Simulation summary

DFT (r2SCAN) predicts that rhombohedral KCrS2 (potassium chromium disulfide) in R-3m has a formation energy of -1.26 eV/atom.